crystal, space group, case, theory, remark, result
Ba6PtAu2Zn, #146, "Pt_i^{0}, relative to the pure elements, supercell of 30 atoms", SOGGA, doubtful: it includes the strain energy of another functional's geometry, defect formation energy -1.01 eV
TaNb14Sn, P4/mmm, "neutral Nb vacancy (site 4 of 5), 32-atom cell, from the pure elements", r2SCAN+SOC, doubtful: it includes the strain energy of another functional's geometry, defect formation energy 2.37 eV
FeIr3Zn2, #65, "(010) slab, 12.7 Å slab", HSE06, doubtful: it includes the strain energy of another functional's geometry, γ_surf 2.45 J m⁻²
InMnVF6, #149, "(11-20) slab, 8.2 Å slab", HISS, "doubtful: the cells may differ in a second way, such as a distortion that only some of them made, so their differences needn't come from the stated change", theoretical energy gap 3.79 eV
Pd3Te2, #63, "Cd_Pd (9-fold site), Cd doping level: 16.7%", r2SCAN, doubtful, unit-cell parameter c 7.994 angstrom
YTi2Co2, I4/mmm, "(100) surface, 16.4 Å film", HSE06, doubtful: it includes the strain energy of another functional's geometry, γ_surf 1.86 J m⁻²
MgHf2C, #194, "Cd_Mg, 1 out of 8", HSE06, -, electronic density of states near the Fermi level (within about 0.4 eV) 0.463 states/eV per atom
Mg3BeC2, Pn-3m, -, r2SCAN, doubtful, hole effective mass (harmonic mean over directions) 0.375 m_e
SnSi3, #156, "Ge_Sn (site 2 of 2), 1 out of 8", AM05, -, electronic density of states near the Fermi level (within about 0.4 eV) 0.087 states/eV per atom
Ta3Nb3PdPt, R3, -, PBEsol, -, "electronic density of states near the Fermi level (within about 0.4 eV) 1.016 states/eV per atom; E_mix (ref. Ta3Nb3Pt2 and Ta3Nb3Pd2, both R32) -2.213 meV atom⁻¹"
ScIn3S6, P21/m, "neutral S vacancy (site 5 of 6), 40-atom cell, from the pure elements", PET-OMat-S (machine-learned potential), -, defect formation energy 1.91 eV
Na2MnTiS4, #10, "Fe_Mn, 1 out of 4", r2SCAN, -, energy of substitution 1.29 eV